Calculations on ZrCr2Al4 (I4/mmm) with PBEsol (remark: without LO-TO splitting) yield a highest-frequency Γ mode without LO–TO splitting of 414 1/cm.